Computed values

trigonal Bi2 Br3 Cl6 Rb3 in P321 was studied in r2SCAN+rVV10, where its electron density of states mass equals 2.7 m_e, its effective density of conduction states at 300 K equals 1.1e+20 per cm³, its distance to the next conduction band equals 0.00 eV, its hole mass equals 1.3 m_e, its hole density of states mass equals 1.7 m_e and its effective density of valence states at 300 K equals 5.7e+19 per cm³. rhombohedral Ca1 Mg1 P2 Se6 in R3 was studied in r2SCAN+rVV10, where its electron density of states mass equals 3.2 m_e, its effective density of conduction states at 300 K equals 1.4e+20 per cm³, its distance to the next conduction band equals 0.39 eV, its hole mass equals 1.6 m_e, its hole density of states mass equals 5.1 m_e and its effective density of valence states at 300 K equals 2.9e+20 per cm³. triclinic C$_{6}$H$_{6}$N$_{4}$O$_{3}$Pb in P$\bar{1}$ was studied in r2SCAN+rVV10, where its electron density of states mass equals 8.5 m_e, its effective density of conduction states at 300 K equals 6.2e+20 per cm³, its distance to the next conduction band equals 0.35 eV, its hole mass equals 4.7 m_e, its hole density of states mass equals 6.3 m_e and its effective density of valence states at 300 K equals 4e+20 per cm³. Within r2SCAN+rVV10, triclinic C$_{16}$H$_{28}$CoN$_{2}$O$_{8}$ in P$\bar{1}$ is found to have an electron density of states mass of 18 m_e, an effective density of conduction states at 300 K of 1.8e+21 per cm³, a distance to the next conduction band of its spin of 0.88 eV, a distance to the conduction bottom of the other spin of 2.49 eV, a hole mass of 19 m_e and a hole density of states mass of 7.0 m_e. orthorhombic Co1 H8 Li5 in Cmmm was studied in r²SCAN, where its electron density of states mass equals 1.1 m_e, its effective density of conduction states at 300 K equals 2.8e+19 per cm³, its distance to the next conduction band equals 0.28 eV, its hole mass equals 5.8 m_e, its hole density of states mass equals 10 m_e and its effective density of valence states at 300 K equals 8.5e+20 per cm³. monoclinic C$_{10}$H$_{16}$ClCuN$_{4}$S$_{2}$ in C2/c was studied in r2SCAN+rVV10, where its electron density of states mass equals 4.4 m_e, its effective density of conduction states at 300 K equals 2.3e+20 per cm³, its distance to the next conduction band equals 0.03 eV, its hole mass equals 31 m_e, its hole density of states mass equals 17 m_e and its effective density of valence states at 300 K equals 1.8e+21 per cm³. Within r²SCAN, triclinic Li1 Na3 O5 Ru1 in P$\bar{1}$ is found to have an electron density of states mass of 7.6 m_e, an effective density of conduction states at 300 K of 5.3e+20 per cm³, a distance to the next conduction band of its spin of 0.05 eV, a hole mass of 28 m_e, a hole density of states mass of 17 m_e and an effective density of valence states at 300 K of 1.7e+21 per cm³. Within r2SCAN+U, trigonal Ag2 Al1 Fe1 O4 in P$\bar{3}$m1 is found to have an electron density of states mass of 0.98 m_e, an effective density of conduction states at 300 K of 2.4e+19 per cm³, a distance to the next conduction band of its spin of 0.06 eV, a hole mass of 3.5 m_e, a hole density of states mass of 8.1 m_e and an effective density of valence states at 300 K of 5.8e+20 per cm³.